DFT results

* BiZnIn2O6 in No. 146: r²SCAN distance between the nearest zinc and oxygen atoms 2.08 angstrom, distance between the nearest indium and oxygen atoms 2.13 angstrom, distance between the nearest bismuth and oxygen atoms 2.19 angstrom
* BaSrMg2 in Cm: r²SCAN NN Mg–Mg separation 3.08 angstrom, distance between the nearest barium and magnesium atoms 3.76 angstrom, distance between the nearest strontium and magnesium atoms 3.77 angstrom
* Sr2Rh4Ga3Sn in No. 115: r²SCAN distance between the nearest rhodium and gallium atoms 2.50 angstrom, distance between the nearest rhodium and tin atoms 2.59 angstrom, distance between the nearest strontium and rhodium atoms 3.24 angstrom
* C2H6O2S in Cmcm: r²SCAN+rVV10 distance between the nearest carbon and hydrogen atoms 1.09 angstrom, distance between the nearest oxygen and sulfur atoms 1.45 angstrom
* La2PdSb2 in No. 186: r²SCAN+rVV10 distance between the nearest palladium and antimony atoms 2.67 angstrom, distance between the nearest lanthanum and antimony atoms 3.26 angstrom
* BaAu6Ge4 in P1: r²SCAN distance between the nearest gold and germanium atoms 2.49 angstrom, distance between the nearest barium and gold atoms 3.33 angstrom
* RbCmSiS4 in Pnma: r²SCAN+rVV10 distance between the nearest silicon and sulfur atoms 2.10 angstrom, Cm–S nearest-neighbor distance 2.81 angstrom, distance between the nearest rubidium and sulfur atoms 3.27 angstrom
* C14H12Br4Hg2N4 in No. 2: r²SCAN+rVV10 distance between the nearest carbon and hydrogen atoms 1.08 angstrom, NN N–N separation 1.31 angstrom, distance between the nearest carbon and nitrogen atoms 1.33 angstrom, NN C–C separation 1.39 angstrom, distance between the nearest mercury and bromine atoms 2.49 angstrom
* PdCu4Au in No. 216: r²SCAN NN Cu–Cu separation 2.40 angstrom, distance between the nearest copper and gold atoms 2.81 angstrom, distance between the nearest palladium and copper atoms 2.81 angstrom
* Pd5Zn3 in No. 55: r²SCAN distance between the nearest palladium and zinc atoms 2.51 angstrom
* Li2GaAlO4 in No. 31: r²SCAN distance between the nearest aluminum and oxygen atoms 1.77 angstrom, distance between the nearest gallium and oxygen atoms 1.85 angstrom, distance between the nearest lithium and oxygen atoms 1.95 angstrom
* CsBaBiCl6 in P-31c: r²SCAN+rVV10 distance between the nearest bismuth and chlorine atoms 2.72 angstrom, distance between the nearest barium and chlorine atoms 3.07 angstrom, distance between the nearest cesium and chlorine atoms 3.42 angstrom
* Sr3Pd6Sn2 in No. 229: r²SCAN distance between the nearest palladium and tin atoms 2.71 angstrom, distance between the nearest strontium and palladium atoms 3.15 angstrom
* CaBiGaO5 in C2/c: r²SCAN distance between the nearest gallium and oxygen atoms 1.84 angstrom, distance between the nearest bismuth and oxygen atoms 2.07 angstrom, distance between the nearest calcium and oxygen atoms 2.30 angstrom
* CaCoSi3 in I4mm: r²SCAN distance between the nearest cobalt and silicon atoms 2.23 angstrom, distance between the nearest calcium and silicon atoms 2.95 angstrom
* FePd7 in I4/mmm: r²SCAN distance between the nearest iron and palladium atoms 2.70 angstrom, NN Pd–Pd separation 2.70 angstrom
* C28H20N2O4 in No. 2: r²SCAN+rVV10 distance between the nearest carbon and hydrogen atoms 1.08 angstrom, distance between the nearest carbon and oxygen atoms 1.21 angstrom, distance between the nearest carbon and nitrogen atoms 1.29 angstrom, NN C–C separation 1.38 angstrom
* CaAuAl2 in No. 63: r²SCAN distance between the nearest gold and aluminum atoms 2.63 angstrom, distance between the nearest calcium and gold atoms 2.95 angstrom
* Y2C2F in No. 15: r²SCAN NN C–C separation 1.38 angstrom, distance between the nearest yttrium and carbon atoms 2.30 angstrom, distance between the nearest yttrium and fluorine atoms 2.43 angstrom
* V3SiC in No. 62: r²SCAN distance between the nearest vanadium and carbon atoms 1.97 angstrom, distance between the nearest vanadium and silicon atoms 2.47 angstrom
* Hf4RhGa3 in Pmm2: r²SCAN NN Ga–Ga separation 2.50 angstrom, distance between the nearest rhodium and gallium atoms 2.60 angstrom, distance between the nearest hafnium and rhodium atoms 2.66 angstrom, distance between the nearest hafnium and gallium atoms 2.75 angstrom
* La2PdPt3Zn4 in No. 115: r²SCAN distance between the nearest platinum and zinc atoms 2.51 angstrom, distance between the nearest palladium and zinc atoms 2.52 angstrom, distance between the nearest lanthanum and platinum atoms 3.24 angstrom
* Rb3TlTh2Se6 in No. 12: r²SCAN+rVV10 distance between the nearest thorium and selenium atoms 2.75 angstrom, distance between the nearest thallium and selenium atoms 3.23 angstrom, distance between the nearest rubidium and selenium atoms 3.31 angstrom
* HfZr9Sn2 in No. 123: r²SCAN distance between the nearest hafnium and zirconium atoms 3.13 angstrom, distance between the nearest zirconium and tin atoms 3.13 angstrom, NN Zr–Zr separation 3.13 angstrom
* K2Se5 in P212121: r²SCAN+rVV10 NN Se–Se separation 2.34 angstrom, distance between the nearest potassium and selenium atoms 3.29 angstrom
* Ba3AgAu in No. 62: r²SCAN distance between the nearest barium and gold atoms 3.29 angstrom, distance between the nearest barium and silver atoms 3.51 angstrom
* NbZnGaAl in I-4m2: r²SCAN distance between the nearest niobium and gallium atoms 2.65 angstrom, distance between the nearest zinc and aluminum atoms 2.65 angstrom
* EuZnSb2 in P4/nmm: r²SCAN+rVV10 distance between the nearest zinc and antimony atoms 2.75 angstrom, NN Sb–Sb separation 3.09 angstrom, distance between the nearest europium and antimony atoms 3.31 angstrom
* C3H14AgClN6OS3 in No. 2: r²SCAN+rVV10 distance between the nearest oxygen and hydrogen atoms 0.98 angstrom, distance between the nearest nitrogen and hydrogen atoms 1.01 angstrom, distance between the nearest carbon and nitrogen atoms 1.32 angstrom, distance between the nearest carbon and sulfur atoms 1.71 angstrom, distance between the nearest hydrogen and chlorine atoms 2.26 angstrom, distance between the nearest silver and sulfur atoms 2.51 angstrom
* MgAs4 in No. 14: r²SCAN NN As–As separation 2.42 angstrom, distance between the nearest magnesium and arsenic atoms 2.73 angstrom
* Ba2Ca3Pt2 in C2/m: r²SCAN distance between the nearest calcium and platinum atoms 2.92 angstrom, distance between the nearest barium and platinum atoms 3.16 angstrom
* Pt3Sb in No. 65: r²SCAN NN Pt–Pt separation 2.73 angstrom, distance between the nearest platinum and antimony atoms 2.73 angstrom